Computed values

tungsten chloride (WCl4) [C2/m] was studied in DFT-r2SCAN, where its calculated minimum direct band gap equals 0.54 eV. Within vdW-DF-cx, cubic NaClO3 is found to have a calculated minimum direct band gap of 5.62 eV.